r²SCAN run on O6 Sr1 Te1 Zr1 (P-31c) (remark: without LO-TO splitting) finished: highest phonon wavenumber at q = 0 (without LO–TO splitting) = 689 1/cm
r²SCAN run on Ag1 Hf1 In1 S4 (Imma) (remark: without LO-TO splitting) finished: highest phonon wavenumber at q = 0 (without LO–TO splitting) = 363 1/cm
r2SCAN+rVV10 run on Al1 Sb1 Te1 Zn1 (R3m) (remark: without LO-TO splitting) finished: highest phonon wavenumber at q = 0 (without LO–TO splitting) = 324 1/cm
r2SCAN+rVV10 run on Ag1 Au1 Ba1 Se4 Sn1 (C2) (remark: without LO-TO splitting) finished: highest phonon wavenumber at q = 0 (without LO–TO splitting) = 238 1/cm
r2SCAN+rVV10 run on Br1 Cs3 O1 (P6_3/mmc) (remark: without LO-TO splitting) finished: highest phonon wavenumber at q = 0 (without LO–TO splitting) = 339 1/cm
r2SCAN+rVV10 run on BaMgS2 (Pmmn) (remark: without LO-TO splitting) finished: highest phonon wavenumber at q = 0 (without LO–TO splitting) = 357 1/cm
r²SCAN run on Ag1 O6 Pt1 Sb1 (P-31c) (remark: without LO-TO splitting) finished: highest phonon wavenumber at q = 0 (without LO–TO splitting) = 633 1/cm
r²SCAN run on niobium(III) oxide (R-3) (remark: without LO-TO splitting) finished: highest phonon wavenumber at q = 0 (without LO–TO splitting) = 719 1/cm
r²SCAN run on barium chlorate (Fdd2) (remark: without LO-TO splitting) finished: highest phonon wavenumber at q = 0 (without LO–TO splitting) = 1031 1/cm
r²SCAN run on NaYSiS4 (P21) (remark: without LO-TO splitting) finished: highest phonon wavenumber at q = 0 (without LO–TO splitting) = 572 1/cm
r²SCAN run on LiNbWO6 (P-421m) (remark: without LO-TO splitting) finished: highest phonon wavenumber at q = 0 (without LO–TO splitting) = 975 1/cm
r²SCAN run on Bi1 O4 Y1 (P2_1/c) (remark: without LO-TO splitting) finished: highest phonon wavenumber at q = 0 (without LO–TO splitting) = 670 1/cm
r²SCAN run on Cr11 K3 S18 (C2/m) (remark: without LO-TO splitting) finished: highest phonon wavenumber at q = 0 (without LO–TO splitting) = 389 1/cm
r2SCAN+rVV10 run on F1 Sb1 Sr1 Te2 (P4/nmm) (remark: has imaginary modes; without LO-TO splitting) finished: highest phonon wavenumber at q = 0 (without LO–TO splitting) = 282 1/cm
r²SCAN run on strontium thioaluminate (Fddd) (remark: without LO-TO splitting) finished: highest phonon wavenumber at q = 0 (without LO–TO splitting) = 527 1/cm
r2SCAN+rVV10 run on Mo2 S2 Te4 W1 (P3m1) (remark: has imaginary modes; without LO-TO splitting) finished: highest phonon wavenumber at q = 0 (without LO–TO splitting) = 406 1/cm